LaYIrPd in F-43m
functional: DFT (PBEsol)
bulk modulus: 107 GPa

Zr2Fe2Ga in C2/m
functional: DFT (PBEsol)
density of states within about 0.4 eV of the Fermi level: 0.922 states/eV per atom
highest zone-centre vibration of the computed cell: 315.7 cm⁻¹